At the DFT (r2SCAN) level, Ti(Sc) in perovskite O3ScY (1/8 substitution) shows a lattice constant a of 5.711 Å, a lattice constant b of 7.868 Å, a lattice constant c of 5.411 Å, a mean distance from the doped site to its 6 nearest neighbours of 2.060 Å and a change in volume per atom of -0.752 %.